Computed values

Crystal & Case & Theory & Bader charge of Cu (ground state) [e] & Bader charge of Cu (with the core hole, counting its charge) [e] \\
\hline
uncovered (111) face of copper & surface Cu atom (bonded to 9 Cu, and to O of the adsorbate; 0.1 Å above the adsorbate-free surface's top heavy atom; one of 6 alike) beside intact adsorbed RuO4, coverage 1.14 per nm² & r²SCAN on r²SCAN+rVV10 geometries & 0.21 & 0.70 \\